Crystal, Case, Functional, Remark, Result
"interfacial Cl in the Ir(111)/N-TaN(0001) coincidence interface (N-terminated TaN, WC structure type)", "one solute atom per 1.02 nm², matched at 16:13 surface cells, rotated by 13.9°, TaN strained by 2.7% and 2.7%", DFT-PBEsol, "not checked against measurements; an idealized interface, with no sites tried inside the TaN", "minimum segregation energy over all sites, relative to a substitutional site in bulk Ir (negative if bound) -3.64 eV"
Ru impurity at the Σ7 (321)[-111] symmetric tilt grain boundary of face-centered cubic Ir, "substituting on the most compressed Ir site, one solute atom per 0.83 nm²", DFT-r2SCAN, this method missed its lab check, "solute segregation energy, referenced to a substitutional site in bulk Ir (negative values favour segregation) -0.03 eV"